First-principles data

spinel MgIn2O4 [Fd-3m] by HSE06+BSE → refractive index at 589 nm including excitonic effects 2.019
CaLaIn$_4$ [Imm2], uniaxially strained by -3% along [100], zero transverse strain by DFT (r2SCAN) → frequency of the lowest Γ-point optical mode (negative values denote imaginary frequencies) 34.59 cm⁻¹
NbMo [Imma] by vdW-DF3-opt2 → calculated band gap E$_g$ 0.0 eV
VTi$_2$SiC$_4$ [P3m1] by TM (remark: doubtful: the cell isn't fully relaxed) → E$_f$ -0.1 eV per atom